## AlBN2 (Pmc21), -1.2% isotropic strain within the (100) plane
PBEsol results
computed lowest direct bandgap: 4.560 eV

## In4GaBSb6 (C222)
PBEsol results
bulk modulus B0: 49 GPa

## TaTiCo4Al4 (Cmmm)
r2SCAN results
formation energy from the elements: -0.32 eV per atom

## TaAuPtNi (I-4m2), at the lattice parameters of TaIrPtNi
r2SCAN results
direction-averaged ρλ: 14.66 10⁻¹⁶ Ω m²
(ρλ)_ab: 14.65 10⁻¹⁶ Ω m²
out-of-plane (c-axis) ρλ product: 14.66 10⁻¹⁶ Ω m²

## Li2HfCl6 (R-3)
SG4 results
remark: doubtful: it includes the strain energy of another functional's geometry
formation energy from the elements: -1.81 eV per atom

## Sc2InAlGa2N6 (Pm)
r2SCAN+D3(BJ)-ATM results
cell volume per atom: 10.3 Å^3/atom

## ScNaSSe (R3m)
r2SCAN-L results
me*: 1.04 m₀

## AgAuAl2Se4 (I-4), at the lattice parameters of AgAuGa2Se4
HSE06 results
computed lowest direct bandgap: 1.639 eV